First-principles data

| formula | space group | case | functional | result |
|---|---|---|---|---|
| HfO2 | - | recoiling O atom, monoclinic baddeleyite structure, axes a < b < c, β = 99°, bonded to 3 Hf, 192-atom cell at 0 K, kicked along [-1 -0.35 0.36], 68° from pointing at a bonded neighbour, on a line that passes 0.8 Å from the Hf atom 3.5 Å ahead | r2SCAN molecular dynamics | peak displacement of the struck atom (32.6 eV recoil) 2.98 Å; peak displacement of the struck atom (35.7 eV recoil) 4.21 Å |
| Ge | Fd-3m | primary knock-on germanium atom, bonded to 4 Ge, 144-atom cell at 0 K, kicked along [-0.04 -0.73 1], 35° from pointing at a bonded neighbour, on a line that passes 0.6 Å from the Ge atom 4.0 Å ahead | r2SCAN molecular dynamics | peak displacement of the struck atom (20.6 eV recoil) 5.45 Å; peak displacement of the struck atom (24.8 eV recoil) 5.30 Å; peak displacement of the struck atom (29.7 eV recoil) 5.44 Å; peak displacement of the struck atom (35.7 eV recoil) 5.50 Å; peak displacement of the struck atom (42.8 eV recoil) 5.56 Å; peak displacement of the struck atom (46.9 eV recoil) 5.59 Å |
| SiO2 | - | recoiling O atom, α-quartz structure, bonded to 2 Si, 180-atom cell at 0 K, kicked about 3° off [0001], 68° from pointing at a bonded neighbour, on a line that passes 1.2 Å from the O atom 3.0 Å ahead | r2SCAN molecular dynamics | peak displacement of the struck atom (11.9 eV recoil) 1.93 Å; peak displacement of the struck atom (13.1 eV recoil) 2.24 Å; peak displacement of the struck atom (14.3 eV recoil) 3.46 Å |
| Si3N4 | - | primary knock-on nitrogen atom, β-Si3N4 structure, on a threefold axis, bonded to 3 Si, 182-atom cell at 0 K, kicked along [-0.81 1 -0.19 -0.42], 18° from pointing at a bonded neighbour, on a line that passes 0.6 Å from the Si atom 1.6 Å ahead | r2SCAN molecular dynamics | peak displacement of the struck atom (11.9 eV recoil) 0.63 Å; peak displacement of the struck atom (14.3 eV recoil) 0.72 Å; peak displacement of the struck atom (17.2 eV recoil) 0.83 Å; peak displacement of the struck atom (20.6 eV recoil) 0.97 Å; peak displacement of the struck atom (24.8 eV recoil) 1.25 Å; peak displacement of the struck atom (29.7 eV recoil) 2.62 Å |
| AlN | P63mc | primary knock-on nitrogen atom, wurtzite structure, bonded to 4 Al, 192-atom cell at 0 K, kicked about 3° off [0001], 69° from pointing at a bonded neighbour, on a line that passes 0.2 Å from the Al atom 3.1 Å ahead | r2SCAN molecular dynamics | peak displacement of the struck atom (35.7 eV recoil) 2.02 Å; peak displacement of the struck atom (42.8 eV recoil) 2.08 Å; peak displacement of the struck atom (51.4 eV recoil) 2.15 Å; peak displacement of the struck atom (61.6 eV recoil) 2.38 Å; peak displacement of the struck atom (67.5 eV recoil) 2.50 Å; peak displacement of the struck atom (74 eV recoil) 3.81 Å |
| Si | Fd-3m | primary knock-on silicon atom, bonded to 4 Si, 144-atom cell at 0 K, kicked along [0.83 -0.98 -1], 5° from pointing at a bonded neighbour, on a line that passes 0.2 Å from the Si atom 2.4 Å ahead | r2SCAN molecular dynamics | peak displacement of the struck atom (6.91 eV recoil) 0.75 Å; peak displacement of the struck atom (8.29 eV recoil) 0.80 Å; peak displacement of the struck atom (9.95 eV recoil) 0.85 Å; peak displacement of the struck atom (11.9 eV recoil) 0.91 Å; peak displacement of the struck atom (13.1 eV recoil) 0.94 Å; peak displacement of the struck atom (14.3 eV recoil) 0.97 Å |
| Al2O3 | - | recoiling Al atom, corundum structure, bonded to 6 O, 190-atom cell at 0 K, kicked along [0.57 0.43 -1 -0.31], 3° from pointing at a bonded neighbour, on a line that passes 0.1 Å from the O atom 1.9 Å ahead | r2SCAN molecular dynamics | peak displacement of the struck atom (39.1 eV recoil) 1.16 Å; peak displacement of the struck atom (42.8 eV recoil) 1.20 Å |
| GaAs | F-43m | primary knock-on arsenic atom, bonded to 4 Ga, 144-atom cell at 0 K, kicked about 3° off [111], 68° from pointing at a bonded neighbour, on a line that passes 2.1 Å from the Ga atom 4.2 Å ahead | r2SCAN molecular dynamics | peak displacement of the struck atom (6.91 eV recoil) 2.19 Å; peak displacement of the struck atom (8.29 eV recoil) 2.42 Å; peak displacement of the struck atom (9.95 eV recoil) 2.72 Å; peak displacement of the struck atom (10.9 eV recoil) 2.98 Å; peak displacement of the struck atom (11.9 eV recoil) 4.56 Å |
| ordered Si0.5Ge0.5 | F-43m | primary knock-on germanium atom, bonded to 4 Si, 144-atom cell at 0 K, kicked along [-0.08 -1 -0.75], 33° from pointing at a bonded neighbour, on a line that passes 0.6 Å from the Ge atom 3.9 Å ahead | r2SCAN molecular dynamics | peak displacement of the struck atom (6.91 eV recoil) 1.68 Å; peak displacement of the struck atom (8.29 eV recoil) 1.95 Å; peak displacement of the struck atom (9.95 eV recoil) 2.20 Å; peak displacement of the struck atom (11.9 eV recoil) 2.43 Å; peak displacement of the struck atom (14.3 eV recoil) 2.66 Å; peak displacement of the struck atom (15.7 eV recoil) 2.77 Å |
| SiC | P63mc | primary knock-on carbon atom, 4H polytype, on one of the polytype's inequivalent sites, bonded to 4 Si, 192-atom cell at 0 K, kicked along [0.59 -1 0.41 -0.04], 34° from pointing at a bonded neighbour, on a line that passes 0.4 Å from the C atom 3.0 Å ahead | r2SCAN molecular dynamics | peak displacement of the struck atom (29.7 eV recoil) 4.83 Å |
| C | Fd-3m | primary knock-on carbon atom, bonded to 4 C, 184-atom cell at 0 K, kicked along [-1 -0.32 -0.49], 54° from pointing at a bonded neighbour, on a line that passes 0.4 Å from the C atom 2.9 Å ahead | r2SCAN molecular dynamics | peak displacement of the struck atom (11.9 eV recoil) 0.96 Å; peak displacement of the struck atom (17.2 eV recoil) 1.31 Å; peak displacement of the struck atom (20.6 eV recoil) 1.56 Å; peak displacement of the struck atom (24.8 eV recoil) 1.87 Å; peak displacement of the struck atom (29.7 eV recoil) 2.39 Å; peak displacement of the struck atom (35.7 eV recoil) 2.89 Å |
| WS2 | - | primary knock-on sulfur atom, 2H polytype, bonded to 3 W, 150-atom cell at 0 K, at r2SCAN+rVV10's lattice, kicked about 3° off the line of one of its bonds, away from that neighbour, 98° from pointing at a bonded neighbour, 133° from the c axis, on a line that passes 0.3 Å from the S atom 4.8 Å ahead | r2SCAN molecular dynamics | peak displacement of the struck atom (6.91 eV recoil) 1.72 Å; peak displacement of the struck atom (8.29 eV recoil) 2.26 Å; peak displacement of the struck atom (9.09 eV recoil) 2.56 Å; peak displacement of the struck atom (9.95 eV recoil) 4.72 Å |